Calculated properties

Task: estimate the r²SCAN result for Sr₂NiAuN (space group P4/mmm, No. 123).
Answer: L* 74, CIELAB a* (+ red, − green) -3, yellowness (b*) 4 and colour coordinate C* (CIELAB) 5

Q: What does r²SCAN give for ScWB3 (space group Cmcm)?
A: The L* is 78, the CIELAB a* (+ red, − green) is -3, the yellowness (b*) is 5 and the colour coordinate C* (CIELAB) is 6.

Task: estimate the r²SCAN result for ZrNi5P (space group P4/mmm).
Answer: L* 81, CIELAB a* (+ red, − green) -3, yellowness (b*) 3 and colour coordinate C* (CIELAB) 5

Q: What does r²SCAN give for LaPd₆Au (space group P4/mmm, No. 123)?
A: The L* is 75, the CIELAB a* (+ red, − green) is 1, the yellowness (b*) is -8 and the colour coordinate C* (CIELAB) is 8.

Task: estimate the r²SCAN result for Y6Ag16Al7 (space group Fm-3m).
Answer: L* 80, CIELAB a* (+ red, − green) 3, yellowness (b*) 6 and colour coordinate C* (CIELAB) 7

Q: What does r²SCAN give for NiPdPt₂ (space group P4/mmm, No. 123)?
A: The L* is 88, the CIELAB a* (+ red, − green) is 1, the yellowness (b*) is 5 and the colour coordinate C* (CIELAB) is 5.

Q: What does r2SCAN+rVV10 give for PdSnTe₄ (space group P2/m, No. 10)?
A: The L* is 89, the CIELAB a* (+ red, − green) is -1, the yellowness (b*) is 4 and the colour coordinate C* (CIELAB) is 4.

Task: estimate the r²SCAN result for V₃Mn (space group R3̄m, No. 166).
Answer: L* 82, CIELAB a* (+ red, − green) 1, yellowness (b*) 2 and colour coordinate C* (CIELAB) 2

Q: What does r²SCAN give for Ta₂VB₂ (space group P4/mbm, No. 127)?
A: The L* is 77, the CIELAB a* (+ red, − green) is 0.00, the yellowness (b*) is 4 and the colour coordinate C* (CIELAB) is 4.

Task: estimate the r²SCAN result for YScZn₆ (space group P4/mmm, No. 123).
Answer: L* 78, CIELAB a* (+ red, − green) -1, yellowness (b*) -2 and colour coordinate C* (CIELAB) 3

Q: What does r²SCAN give for Sr4Zn2GaSi5 (space group P-6m2)?
A: The L* is 65, the CIELAB a* (+ red, − green) is 3, the yellowness (b*) is -8 and the colour coordinate C* (CIELAB) is 8.

Q: What does r²SCAN give for TiCu₆Zn₅ (space group Cmmm, No. 65)?
A: The L* is 86, the CIELAB a* (+ red, − green) is -2, the yellowness (b*) is 2 and the colour coordinate C* (CIELAB) is 3.